Within Boltzmann transport at a constant relaxation time (r2SCAN's bands fitted to HSE06's, with spin-orbit coupling), MgAgAs-type PtLuSb (temperature: 300, bands: hse06, doping: 19) is found to have a Seebeck coefficient at 300 K and an electron concentration of 10¹⁹ cm⁻³ in the constant relaxation time approximation of -58 μV/K, an electron conductivity effective mass at 300 K and a carrier concentration of 10¹⁹ cm⁻³ of 0.15 mₑ, a Fermi surface complexity factor at an electron concentration of 10¹⁹ cm⁻³ and 300 K of 0.5, a power factor S²σ at optimal electron doping at 300 K for a relaxation time of 10 fs of 22.3 μW/(cm K²), a (S²σ)_max for electron doping along the highest-PF axis (CRTA, τ = 10 fs, T = 300 K) of 22.3 μW/(cm K²) and a ratio of the maximum n-type power factor along the best axis to the worst-axis power factor at the same carrier concentration and 300 K of 1.0.
the magnesium nickel oxide Mg2Ni3O8 [P63mc] (temperature: 300, bands: hse06, doping: 19) was studied in Boltzmann transport at a constant relaxation time (r2SCAN's bands fitted to HSE06's, with spin-orbit coupling), where its Seebeck coefficient at 300 K and an electron concentration of 10¹⁹ cm⁻³ in the constant relaxation time approximation equals -412 μV/K, its electron conductivity effective mass at 300 K and a carrier concentration of 10¹⁹ cm⁻³ equals 1.30 mₑ, its Fermi surface complexity factor at an electron concentration of 10¹⁹ cm⁻³ and 300 K equals 2.6, its power factor S²σ at optimal electron doping at 300 K for a relaxation time of 10 fs equals 12.4 μW/(cm K²), its (S²σ)_max for electron doping along the highest-PF axis (CRTA, τ = 10 fs, T = 300 K) equals 15.1 μW/(cm K²) and its ratio of the maximum n-type power factor along the best axis to the worst-axis power factor at the same carrier concentration and 300 K equals 2.8.